Computed values

At the HSE06 hybrid DFT level, the neutral palladium vacancy in monoclinic CaPdAu (space group C2/m, No. 12) (36-atom simulation cell) shows a density of states within about 0.4 eV of the Fermi level of 0.290 states/eV per atom.

According to r2SCAN meta-GGA, the (11-20) surface of Hf6InN (space group R-3) (4.2 Å film) has a mean distance to the nearest neighbour of 2.255 Å, a distance between the film's outermost nuclei of 3.239 Å and a shortest distance between two atoms of 2.072 Å.

According to DFT (PBEsol), a phosphorus-for-oxygen substitution (next to 3 Al and 1 Mg) in rhombohedral ordered MgGa0.5Al1.5O4 (space group R3m, No. 160) (substituted fraction x = 1/32) has a net spin moment of the cell of 1 μB and a largest spin moment on one atom of 0.411 μB.

According to SG4, a (110) slab of α-ZrSi (5.0 Å slab) has a work function of 4.06 eV.

According to DFT (PBEsol), an antimony-for-magnesium substitution (site 1 of 2) in monoclinic ordered Mg0.25Cd0.75S0.375Se0.625 (space group Cm, No. 8) (substituted fraction x = 1/4) has a theoretical widest gap near the Fermi level of 0.441 eV and a theoretical gap between filled and empty levels of 0.000 eV.

At the r2SCAN meta-GGA level, the neutral hydrogen interstitial in hexagonal Y10Sn3As3 (space group P-62m, No. 189) (32-atom simulation cell) shows a largest shift of a host atom of 0.039 Å.

According to r2SCAN meta-GGA, the neutral lanthanum vacancy (next to 5 As and 1 Bi) in tetragonal La5As4Bi (space group I4/mmm, No. 139) (30-atom simulation cell) has a mean outward shift of the defect site's first shell of neighbours of -0.433 Å and a largest shift of a host atom of 2.647 Å.

At the r2SCAN meta-GGA level, Sr3AsBi (space group Pmmn) shows an electron effective mass of 0.23 electron masses.